Calculated properties

r2SCAN+rVV10 gives a Pca2_1 HfO2 (101) slab in vacuum (8 cation layers) (polar axis c, with 3 × (O replaced by 2 F) on each face per 36 Å² cell) (remark: not checked against measurements; it may have no barrier to the lower form; only metastable) a change from the bulk in the spacing between cation layers 1 and 2 (counted from the polarization's positive face) of -4.8 %, a change from the bulk in the spacing between cation layers 2 and 3 (counted from the polarization's positive face) of 15.1 %, a change from the bulk in the spacing between cation layers 3 and 4 (counted from the polarization's positive face) of -2.3 %, a change from the bulk in the spacing between cation layers 4 and 5 (counted from the polarization's positive face) of 1.3 % and a change from the bulk in the spacing between cation layers 5 and 6 (counted from the polarization's positive face) of 6.5 %.
r2SCAN+rVV10 predicts that a free-standing (111) film of 5 cation layers cut from polar orthorhombic (Pca21) Hf0.5Zr0.5O2 (polar axis c, Hf and Zr in alternate planes, with 1 × (O replaced by N on the positive face and H⁺ added on the negative face) per 45 Å² cell) (remark: not checked against measurements) has a change from the bulk in the spacing between cation layers 1 and 2 (counted from the polarization's positive face) of -1.0 %, a change from the bulk in the spacing between cation layers 2 and 3 (counted from the polarization's positive face) of 0.1 % and a change from the bulk in the spacing between cation layers 3 and 4 (counted from the polarization's positive face) of 0.2 %.
r2SCAN+rVV10 predicts that a free-standing (0001) film of 6 cation layers cut from wurtzite (P63mc) GaN (2×2 cell, with 2 × (Cl⁻ added on the positive face and H⁺ added on the negative face) per 35 Å² cell) (remark: not checked against measurements) has a change from the bulk in the spacing between cation layers 1 and 2 (counted from the polarization's positive face) of 0.2 %, a change from the bulk in the spacing between cation layers 2 and 3 (counted from the polarization's positive face) of -0.6 %, a change from the bulk in the spacing between cation layers 3 and 4 (counted from the polarization's positive face) of -0.7 %, a change from the bulk in the spacing between cation layers 4 and 5 (counted from the polarization's positive face) of -0.6 % and a change from the bulk in the spacing between cation layers 5 and 6 (counted from the polarization's positive face) of -0.5 %.